Simulation summary

- rhombohedral Sc2Ti2Ir3 in No. 166: PET-MAD-S 1.6 (machine-learned potential) volume 17.5 Å³ per atom